First-principles data

intermetallic Mg₅TiSn₂ (C222) / PBEsol / formation energy -0.11 eV/atom
Sn2AsI (R-3m) / HSE06 (remark: doubtful: it includes the strain energy of another functional's geometry) / formation energy -0.18 eV/atom
BaTaNO₂ (P4mm) / PBEsol (remark: doubtful) / mean electronic dielectric constant ε_∞ 6.502 / polarization-averaged long-wavelength refractive index 2.550
InAlPAs (R3m) / PET-OMAD-S (machine-learned potential) / volume 24.1 Å³ per atom